Calculated properties

As1 Ga1 in F-43m, No. 216, interstitial O at the As-core 90° Lomer dislocation, Burgers vector 1/2⟨110⟩, line along ⟨110⟩, glide plane (001), core structure: 5/7 ring, one defect per 16.0 Å of line; DFT (r2SCAN) (remark: the crystal between the cell's cores is strongly sheared); distance from O to its nearest atom (at the core, charge -2): 1.89 Å; Löwdin charge of O (at the core, charge -2): -0.73 e; distance of its best site from the core's centre (charge -2): 1.7 Å; excess Voronoi volume of its best site in the clean core (charge -2): 12.9 %